Calculated properties

Within ωB97M-V//r2SCAN+rVV10, the reaction Cd(acac)2* → Cd vacancy + Cd(acac)2(g) at a top Cd atom (originally bonded to 7 F) on CdF2(111) surface (1.50 nm² supercell) (remark: not checked against measurements) is found to have a desorption energy of the etching product of 3.81 eV.